Calculated properties

Mn (space group Im-3m), at 10 GPa | LDA | near-Fermi-level density of states (DOS, window half-width ≈ 0.2 eV) 1.954 states/eV per atom | average Fermi velocity 3.343 10⁵ m/s | spin polarization around the Fermi energy 12.83 % | largest single-site spin moment (m_max) 0.291 μ_B | enthalpy relative to the P63/mmc phase 128.3 meV per atom [measured: Mn (α (A12), I-43m) at ambient pressure: ordered moment 0.5 μB (for Mn, 24g2 site)]
Ca3Ag2Al (space group #123) | WC | near-Fermi-level density of states (DOS, window half-width ≈ 0.2 eV) 0.664 states/eV per atom
Nb3CrAl2B2 (space group P3m1) | r2SCAN | near-Fermi-level density of states (DOS, window half-width ≈ 0.2 eV) 0.466 states/eV per atom
SrPtCuGa2 (space group #129) | PBEsol (remark: doubtful) | near-Fermi-level density of states (DOS, window half-width ≈ 0.2 eV) 0.504 states/eV per atom
RuSi2 (space group P4/mmm) | OFR2 | near-Fermi-level density of states (DOS, window half-width ≈ 0.2 eV) 0.276 states/eV per atom | average Fermi velocity 4.140 10⁵ m/s
Mg4CuGa (space group #97), pressurized to 8 GPa | SCAN | near-Fermi-level density of states (DOS, window half-width ≈ 0.2 eV) 0.333 states/eV per atom
TaPdTe4 (space group #8), under biaxial strain of +0.5% in the (100) plane | r²SCAN+rVV10 | near-Fermi-level density of states (DOS, window half-width ≈ 0.2 eV) 0.532 states/eV per atom | ΔE vs. the undeformed cell 0.369 meV per atom | mean in-plane normal stress in the tension-positive convention 0.470 GPa
TaAl (space group #221) | optB88-vdW | near-Fermi-level density of states (DOS, window half-width ≈ 0.2 eV) 0.949 states/eV per atom
HfSeTe (space group #11) | rev-vdW-DF2 | near-Fermi-level density of states (DOS, window half-width ≈ 0.2 eV) 0.162 states/eV per atom
antiperovskite Sc3InN (space group #221), +1.5% strain applied along the [001] axis | vdW-DF-cx | near-Fermi-level density of states (DOS, window half-width ≈ 0.2 eV) 0.476 states/eV per atom | ΔE vs. the undeformed cell 2.525 meV per atom | uniaxial stress σ (positive in tension) 2.946 GPa
Cu2SnTe3 (space group Imm2) | TM | near-Fermi-level density of states (DOS, window half-width ≈ 0.2 eV) 0.110 states/eV per atom
MgScPt4Ga2 (space group #38) | PBEsol | near-Fermi-level density of states (DOS, window half-width ≈ 0.2 eV) 0.319 states/eV per atom
GeBiTe3 (space group #11) | TASK | near-Fermi-level density of states (DOS, window half-width ≈ 0.2 eV) 0.445 states/eV per atom
Hf2VW3 (space group #123), using the Ta2VW3 cell parameters | rev-vdW-DF2 | near-Fermi-level density of states (DOS, window half-width ≈ 0.2 eV) 1.270 states/eV per atom
Ge3C2 (space group #119) | GFN1-xTB (tight binding) | near-Fermi-level density of states (DOS, window half-width ≈ 0.2 eV) 0.303 states/eV per atom
MgZnPb (space group P63/mmc) | HSEsol | near-Fermi-level density of states (DOS, window half-width ≈ 0.2 eV) 0.408 states/eV per atom